Simulation summary

Calculations on a neutral Ta-on-Co antisite defect (TaCo) (site 1 of 2) in orthorhombic TaMoCo3Ni3 (space group Amm2) (32-atom supercell, elemental reference states) with PET-OMat-S (machine-learned potential) yield a formation energy of 1.2 eV. With PBEsol, we obtain for a neutral vacant Cu site (VCu) in orthorhombic AgCuS (space group Cmcm) (24-atom supercell, elemental reference states) a formation energy of 0.3 eV. Calculations on a neutral vacant Te site (VTe) in a sheet of TiSTe (+3% equibiaxial in-plane strain on a 36-atom cell, with the pure elements as reservoirs) with MACE-MPA-0 (machine-learned potential) yield a formation energy of 0.9 eV. Calculations on a neutral vacant Lu site (VLu) in Heusler LuAu2In (32-atom supercell, elemental reference states) with PET-MAD-S 1.6 (machine-learned potential) yield a formation energy of 2.7 eV. Calculations on a neutral O interstitial in RhIrO4 (space group Cmmm) (24-atom cell, from the pure elements) with PBEsol yield a formation energy of 3.1 eV. With SevenNet-0+D3(BJ) (machine-learned potential), we obtain for a neutral vacant W site (VW) (next to 3 S and 3 Se) in trigonal W2SSe3 (space group P3m1) (24-atom supercell, elemental reference states) a formation energy of 3.3 eV. Calculations on a neutral vacant N site (VN) in rhombohedral NaScNCl (space group R3m) (52-atom supercell, elemental reference states) with PBEsol yield a formation energy of 4.2 eV. With LDA, we obtain for a neutral vacant Al site (VAl) (site 2 of 3) in monoclinic InGa2Al3N6 (space group Pm) (24-atom supercell, elemental reference states) (remark: doubtful: it includes the strain energy of another functional's geometry) a formation energy of 9.6 eV. Calculations on neutral H at an interstitial site (H_i) in monoclinic GeSi11 (space group C2) (36-atom supercell, Si-rich conditions) with revPBE (remark: doubtful: it includes the strain energy of another functional's geometry) yield a formation energy of 1.6 eV. Calculations on a neutral vacant Ga site (VGa) in chalcopyrite CuGaSe2 (32-atom supercell, elemental reference states) with MACE-MPA-0 (machine-learned potential) yield a formation energy of 2.2 eV. Calculations on a neutral Ru-on-Ta antisite defect (RuTa) in tetragonal TaNbRu6 (space group P4/mmm) (32-atom supercell, elemental reference states) with BLYP (remark: doubtful: it includes the strain energy of another functional's geometry) yield a formation energy of 0.7 eV. With PBEsol, we obtain for neutral Li at an interstitial site (Li_i) in orthorhombic Ge2Si (space group Imma) (30-atom supercell, Ge-rich conditions) a formation energy of 0.2 eV.